DFT results

Task: estimate the r2SCAN+SOC result for NbPt in Pmma.
Answer: V/N 16 Å^3/atom

Task: estimate the r²SCAN result for V6PtCd in Pm-3 (remark: doubtful).
Answer: λep 0.931 and electron MFP at 300 K 1.109 nm